Within SevenNet-0 (machine-learned potential), the (110) surface of B2 PdAl (Pm-3m) (12.9 Å film) is found to have a surface energy γ of 0.98 J/m².
A neutral sulfur-on-tellurium antisite defect (S_Te) (site 2 of 2) in Mg6S3SeTe2 (#25) (24-atom host supercell) was studied in DFT-HSE06, where its calculated max. energy gap near EF equals 2.575 eV and its calculated energy gap between occupied and unoccupied states equals 2.575 eV.
Within DFT-r2SCAN, Mg2SnZn3S3Se3 (#157) is found to have a calculated Eg of 1.15 eV.
The (001) face of rock-salt yttrium antimonide (18.4 Å slab) was studied in DFT-PBE (remark: doubtful: it includes the strain energy of another functional's geometry), where its surface energy γ equals 0.50 J/m².